Calculated properties

- WMo (space group Cmmm): GGA-PBEsol length of lattice vector a 3.141 Å, unit cell dimension b 4.447 Å, lattice parameter c 4.442 Å, ρ_calc 14.98 g/cm3, mean nearest-neighbor separation 2.720 Å
- ScAlO3 (space group R3c, no. 161), +1% (0001) biaxial strain: rigid-ion Morse (force field) E_strain 2.963 meV atom⁻¹, mean in-plane normal stress in the tension-positive convention 4.679 GPa
- VSn2S6 (space group P-3m1, no. 164), P = 3 GPa: LDA (VWN) net magnetic moment μ 0.1 μB per atom
- WSTe (space group P-6m2): PBE+D3(BJ) V/N 21 A^3/atom